Calculated properties

LAK on r²SCAN geometries run on amorphous InGaZnO4, Ga atom (bonded to 5 O; 3.79 Å from the defect) at interstitial H (charge -1; as H on metal; nearest metals Zn at 1.6 Å, In at 2.0 Å, Zn at 2.5 Å, Zn at 2.5 Å and Ga at 3.0 Å) (remark: such values missed their lab check; a learned potential made the glass; usually not the lowest form at this charge) finished: nuclear quadrupole coupling constant C_Q of ⁷¹Ga = -28.5 MHz
LAK on r²SCAN geometries run on amorphous Ga2O3, Ga atom (bonded to 5 O; 3.92 Å from the defect) at an O vacancy holding one H (charge +1; as H on metal; the missing O was bonded to 3 Ga; nearest metals Ga at 1.9 Å, Ga at 2.2 Å, Ga at 2.3 Å, Ga at 3.3 Å and Ga at 3.7 Å) (remark: such values missed their lab check; a learned potential made the glass) finished: nuclear quadrupole coupling constant C_Q of ⁷¹Ga = -28.0 MHz